Computed values

| Formula | Space group | System | Theory | Remark | Result |
|---|---|---|---|---|---|
| tetragonal LaCu2Zn4 intermetallic | I4/mmm | - | DFT (PBEsol) | - | mean density of states in a window of roughly ±0.2 eV centred on EF 0.287 states/eV per atom; Hill-averaged shear modulus GH 44.98 GPa; modulus of elasticity (Hill average) 116.8 GPa; elastic stiffness coefficient c11 165.4 GPa; elastic stiffness coefficient c12 71.17 GPa; elastic stiffness coefficient c13 48.41 GPa |
| antiferroelectric sodium cyanide(001) surface | - | t_film = 14.6 Å | HISS | - | valence band maximum below the vacuum level 8.80 eV |
| 8H-zinc monosulfide | P63mc | substitutional I on the S site (site 4 of 4), 3.12% I doping | r2SCAN+D3(BJ) | doubtful: the moment doesn't fit the electron count, so bands are partly filled on this k-mesh | total magnetization of the cell 0.778 μ_B; highest spin magnetic moment among all atomic sites 0.051 μ_B |
| monoclinic SrSiF | C2/m | - | DFT (PBEsol) | - | volume per atom 19.7 Å³/atom |
| K2TaSnO6 | Fm-3m | Sb substituting for Sn, 1 in 4 | DFT (PBEsol) | - | mean density of states in a window of roughly ±0.4 eV centred on EF 0.422 states/eV per atom |
| tetragonal Ga3NP2 | I-4m2 | neutral Ga self-interstitial, 30-site supercell | r2SCAN meta-GGA | - | greatest distance moved by any host atom 1.202 angstrom |
| orthorhombic Mn3AlB4 (manganese aluminum boride) | Pmmm | neutral Al vacancy, 32-site supercell | optPBE-vdW | - | mean density of states in a window of roughly ±0.4 eV centred on EF 0.524 states/eV per atom; spin polarization near the Fermi level 13.40 %; total magnetization of the cell 7.684 μ_B; highest spin magnetic moment among all atomic sites 1.500 μ_B |
| triclinic Co4Rh2Ni5 intermetallic | P1 | - | HSE06 hybrid DFT | - | net spin moment 1.26 μB per atom |
| tetragonal V3B2 (vanadium boride) | P4/mbm | (100) surface, t_film = 5.7 Å | r2SCAN meta-GGA | - | average nearest-neighbour interatomic distance 2.022 angstrom; separation of the film's two opposite outermost atomic planes 4.578 angstrom; smallest interatomic separation 1.732 angstrom |
| InAlSe2 | Cc | - | r2SCAN meta-GGA | - | average electron effective mass 0.26 m0 |
| HfCoNiGa | F-43m | - | DFT (PBEsol) | - | bulk elastic modulus 185 GPa |
| Zr2TiCu | P4/mmm | - | DFT (PBEsol) | - | formation enthalpy -0.08 eV per atom |